Calculated properties

LAK predicts that Al on Ti's site in a stack of amorphous HfO2 between TiN(001) electrodes with 5.2 more O per nm² (0.9 Å from the electrode's outer plane at interface 1, at a site bonded to 5 N + 1 O, 8.6×10¹³ per cm²) (remark: one site in one model; the defect moves or rebonds away from this site; includes another atom's leaving its site; includes a wider rearrangement of the stack; not checked against measurements) has a defect formation energy with E$_{F}$ at the electrode's Fermi level, referenced to bulk fcc Al and hcp Ti of 0.71 eV.